Calculated properties

Crystal & System & Theory & Remark & Result \\
\hline
AlH(CH3)2Cl adsorbed on Al/Ru-terminated RuAl(110) & - & optB88-vdW//rev-vdW-DF2 & the same calculation in rev-vdW-DF2 missed its lab check; some starts fell apart, so it may be short-lived & formation energy relative to Al(s), CH$_{4}$(g), HCl(g) and H$_{2}$(g) -2.01 eV \\
atomic H adsorbed on Al-terminated γ-TiAl(110) precovered with 3.7 CH3CH(CH3)O per nm² & slab cell with a surface area of 1.37 nm² & rev-vdW-DF2 & this method missed its lab check on clean surfaces; the search may have missed a lower arrangement of the layer & ΔE$_{f}$ (vs. H$_{2}$(g)) -0.74 eV; change in adsorption energy relative to the clean surface (positive = weaker binding) -0.17 eV \\
CH$_{2}$C(CH$_{2}$)NC(CH$_{2}$)N surface species on NiSi(010) with Ni and Si in the outermost layer (axis lengths b < a < c) & - & rev-vdW-DF2 & this method missed its lab check; the surface itself rearranges & E$_{f}$ [CH$_{4}$(g)/NH$_{3}$(g)/H$_{2}$(g) reference] 4.80 eV \\
interstitial F near the Si(001)/Si$_{4}$O$_{5}$N$_{2}$ interface & interface 2, depth 0.6 Å (a-Si$_{4}$O$_{5}$N$_{2}$), coordinated by 1 Si at charge +1 and by 1 Si at charge -1, E$_{F}$ = Si VBM, F$_{2}$ reference molecules & r²SCAN & one site in one model; includes a wider rearrangement of the stack; its rebonding leaves an atom further out short of a bond; not checked against measurements & formation energy, charge state 0 -3.65 eV \\